Calculations on Mg4HfSiO8 [C2/m] (-2% uniaxial strain along [010]) with SCAN yield an energy relative to the unstrained cell of 2.631 meV/atom and a uniaxial stress, positive in tension of -3.863 GPa.